Computed values

Within r2SCAN+rVV10, the etch step (*Si)3SiBr + HBr(g) → (*Si)2SiBr2 + *SiH (HBr breaking the Si-Si back bond) on Si(111), with one Br on each top Si atom (1.15 nm² cell) (remark: not checked against measurements) is found to have an adsorption energy of the unreacted molecule (negative = exothermic) of -0.19 eV and an energy of reaction, separated reactants to product of 2.42 eV.
Within rev-vdW-DF2//r2SCAN+rVV10, the reaction O-SiH3* + NH3 → O-SiH2(NH2)* + H2 (co-reactant's ligand exchange; following O-H* + SiH3(NiPr2) → O-SiH3* + HNiPr2; the grafted Si is bonded to one O of the surface) on hydroxylated α-cristobalite SiO₂(101) with 4.9 single silanols per nm² (1.63 nm² supercell) (remark: not checked against measurements) is found to have a precursor-state adsorption energy before reaction (negative = bound) of -0.70 eV, a reaction energy from separated reactants to separated products of -0.89 eV, a reaction energy excluding product desorption (separated reactants to adsorbed products) of -0.95 eV and a desorption energy of the gaseous product of 0.06 eV.
The reaction H2O(g) → OH* + H* (dissociative adsorption) at neighbouring atoms of two dimers in one row (bare Ge and bare Ge) on clean Si(001) 2×1 (2.36 nm² supercell) was studied in RPBE//r2SCAN+rVV10 (remark: not checked against measurements; the adsorbed state is at another site), where its precursor-state adsorption energy before reaction (negative = bound) equals -0.43 eV.